| compound | symmetry | system | method | remark | result |
|---|---|---|---|---|---|
| cubic InHf₃ | Pm-3n | - | DFT (LDA) | - | density of states within about 0.2 eV of the Fermi level 0.864 states/eV per atom |
| tetragonal PtMgSrGe₂ | I-4m2 | - | WC | - | density of states within about 0.2 eV of the Fermi level 0.345 states/eV per atom |
| rhombohedral InZnF₆ | R-3 | - | DFT-r2SCAN | - | density of states within about 0.2 eV of the Fermi level 0.856 states/eV per atom |
| trigonal VNbN₂ | P3m1 | - | DFT-HSE06 | - | density of states within about 0.2 eV of the Fermi level 0.204 states/eV per atom; mean Fermi velocity 4.216 10⁵ m/s; shear modulus (Hill average) 59.16 GPa; Young's modulus (Hill average) 165.0 GPa; elastic constant C11 311.4 GPa; elastic constant C12 200.4 GPa |
| trigonal SnGe₃C₂ | P3m1 | biaxial ε∥ = -1.6%, (0001) plane | OFR2 | - | density of states within about 0.2 eV of the Fermi level 0.152 states/eV per atom; energy relative to the unstrained cell 6.330 meV/atom; mean in-plane stress, positive in tension -3.609 GPa |
| tetragonal Co₅Rh | P4/mmm | - | r2SCAN+rVV10 | - | density of states within about 0.2 eV of the Fermi level 0.791 states/eV per atom; spin polarisation near the Fermi level -58.50 %; largest spin moment on one atom 2.035 μB |
| HfFeGa5 | P4/mmm | -2.4% uniaxial strain along [100] | DFT-r2SCAN | - | density of states within about 0.2 eV of the Fermi level 0.320 states/eV per atom; energy relative to the unstrained cell 5.835 meV/atom; uniaxial stress, positive in tension -5.020 GPa |
| orthorhombic FeBa₂O₃ | Immm | - | DFT-PBEsol | doubtful | density of states within about 0.2 eV of the Fermi level 0.320 states/eV per atom |
| monoclinic AgRh₂La₂ | P2/m | - | DFT-r2SCAN | - | density of states within about 0.2 eV of the Fermi level 0.520 states/eV per atom |
| La3AlC | Pm-3m | - | HISS | - | density of states within about 0.2 eV of the Fermi level 0.374 states/eV per atom |
| tetragonal Ni₂RuFeY₄ | I4/mmm | biaxial ε∥ = -1.5%, (110) plane | DFT-PBEsol | - | density of states within about 0.2 eV of the Fermi level 0.471 states/eV per atom; energy relative to the unstrained cell 5.342 meV/atom; mean in-plane stress, positive in tension -3.192 GPa |
| cubic CoMoNbTi | F-43m | - | SCAN | - | density of states within about 0.2 eV of the Fermi level 0.528 states/eV per atom; spin polarisation near the Fermi level 15.00 %; largest spin moment on one atom 1.302 μB |